ordered Al0.75Ga0.25N [No. 221] by RPA@r2SCAN → ΔEf -1.11 eV per atom